{"formula": "Zr-doped wurtzite AlN with Zr on 6.25% of cation sites and charge-compensating vacancies on 2.08% of cation sites", "case": "stress-free, one quasi-random Al44Zr3N48 cell", "xc": "DFT-PBEsol", "√(C33^D/ρ) [km s⁻¹]": 9.84}
{"formula": "bare TiN(100)", "case": "C atom (bonded to 3 H and C) of intact adsorbed butanal, coverage 0.86 per nm²", "xc": "PBEsol ΔSCF on r2SCAN+rVV10 geometries", "remark": "not checked against measurements; the hole is probably overscreened in this small cell; a charge-transfer final state, so the main line may lie higher", "core-level C 1s binding-energy shift (relative to C bonded to 3 H and C in gaseous butanal, after adding the adsorbate-free surface's work function) [eV]": -2.00}